Computed values

Ge3N4 (P31c), +1% biaxial strain in the (10-10) plane by DFT (PBE) => theoretical direct gap Eg,dir 2.275 eV
SnHfSi2O8 (Pm) by MACE-MPA-0 (machine-learned potential) => min. optical phonon freq. at Γ (imag. as negative) 109.1 cm-1
ZB InP, -0.75% uniaxial strain along [110] by HSE06@PBE => theoretical Eg 1.31 eV [measured: unstrained InP (zincblende, F-43m): band gap 1.34 eV (300 K)]
ordered CsAl0.5Ga0.5S2 (C2), +1.2% biaxial strain in the (001) plane by GW (G0W0 from PBEsol) => theoretical direct gap Eg,dir 4.933 eV
BiPd2La2 (P4/mbm) by rSCAN (remark: doubtful: it includes the strain energy of another functional's geometry) => enthalpy of formation -0.96 eV per atom
MnCoF4 (Cmmm), -0.8% uniaxial strain along [100] by LDA+U => maximum local spin moment 4.537 Bohr magnetons
GeC (P3m1) by PET-MAD-S 1.6+D3(BJ) (machine-learned potential) => stiffness matrix element C44 129.7 GPa, Poisson's ratio (Voigt–Reuss–Hill average) 0.178, empirically estimated Vickers hardness 22.76 GPa, vL (polycrystal) 8.041 km s⁻¹, transverse sound velocity vt of the polycrystalline aggregate 5.031 km s⁻¹, θD^el 724.6 K
PtZrS4 (P2/m), +1.6% biaxial strain in the (100) plane by PBE+D3(BJ) => average volume per atom 20.0 A^3/atom
AlCuO2 (P3m1) by DFT (PBEsol) => average electron speed at the Fermi level 1.127 10⁵ m/s
Ga2AlAs3 (P3m1) by r2SCAN meta-GGA => VRH shear modulus G 46.55 GPa, aggregate Young's modulus Y (VRH) 115.4 GPa, Poisson's ratio (Voigt–Reuss–Hill average) 0.240, empirically estimated Vickers hardness 7.028 GPa, vL (polycrystal) 5.355 km s⁻¹
chalcopyrite MgSiP2, +1.6% uniaxial strain along [001] by DFT (PBEsol) => mean strain normal to the load axis -0.582 %
MnCoOS (Cm) by DFT (PBE) => net spin moment 0.00 μB per atom
InAuTe2 (P3m1) by DFT (PBEsol) => average volume per atom 32.8 A^3/atom
BaAg2SnSe4 (I222), -1.5% uniaxial strain along [001] by DFT (PBE) => energy difference ΔE with respect to the unstrained lattice 0.580 meV atom⁻¹, tension-positive uniaxial stress -0.400 GPa
Ge7C (P3m1), +0.8% biaxial strain in the (0001) plane by DFT (PBEsol) (remark: doubtful: the k-mesh, or the interpolation on it, may be too coarse) => near-Fermi-level density of states (DOS, window half-width ≈ 0.2 eV) 0.111 states/eV per atom
W2TaO8 (Amm2), +1.6% uniaxial strain along [010] by DFT (PBEsol) (remark: doubtful) => shortest O–neighbor distance in the first coordination shell 1.888 Å